Within PBEsol, the band of the symmetric C-H stretch of CH2 bonded to C and Si (mixed with the symmetric C-H stretch of CH2 bonded to two C; one mode per cell) at the reacting site after the step Si-H* + Si(nPr)Cl3 → Si-Si(nPr)Cl2* + HCl on H/Si(100)-(2×1) at 1 ML coverage (one H on each dimerized Si) (in-plane cell area of 1.2 nm²) (remark: not checked against measurements; the product may have lower forms; rough, from few k-points) is found to have a per-cell infrared absorption intensity summed over x and y in the surface plane of 16 km/mol.

Within PBEsol, the band of the bend of OH bonded to Hf and Si (one mode per cell) at the reacting site after the step O-H* + HfCl4 → O-HfCl3* + HCl on low-cristobalite SiO$_2$(101) (single-silanol coverage: 4.9 nm⁻²) (in-plane cell area of 1.6 nm²) (remark: not checked against measurements; the product may have lower forms) is found to have an I$_{IR}$ per cell (E ⊥ surface) of 110 km/mol.

The band of the C-C stretch of CH bonded to two C and Hf (mixed with the bend of CH bonded to two C and Hf; the highest in wavenumber of 3 such; one mode per cell) at the reacting site after the step N-H* + Hf(MeCp)2Me(OMe) → N-Hf(MeCp)2(OMe)* + CH4 on β-Si$_3$N$_4$(0001) with surface densities of 6.0 nm⁻² for NH$_2$ and 6.0 nm⁻² for NH (in-plane cell area of 1.5 nm²) was studied in PBEsol (remark: not checked against measurements; the product may have lower forms), where its I$_{IR}$ per cell (E ⊥ surface) equals 3.5 km/mol.

The band of the symmetric Al-O stretch of OH bonded to two Al (mixed with the skeletal bend at Al bonded to five O; one mode per cell) on amorphous Al$_2$O$_3$ surface model (OH coverage = 7.2 nm⁻²) (in-plane cell area of 1.1 nm²) was studied in rev-vdW-DF2 (remark: not checked against measurements; one small patch, and a learned potential made the glass; less sure, as it couples to atoms that were held), where its I$_{IR}$ per cell (E ⊥ surface) equals 17 km/mol.

Within PBEsol, the band of the O-H stretch of weakly hydrogen-bonded OH bonded to Hf (the higher in wavenumber of 2 such; one mode per cell) at the reacting site after the step O-H* + HfI4 → O-HfI3* + HI on hydroxylated monoclinic HfO2(-111), with 2.3 terminal OH and 2.3 bridging OH per nm² (1.3 nm² cell) (remark: not checked against measurements; the product may have lower forms; rough, from few k-points) is found to have a per-cell infrared absorption intensity summed over x and y in the surface plane of 140 km/mol.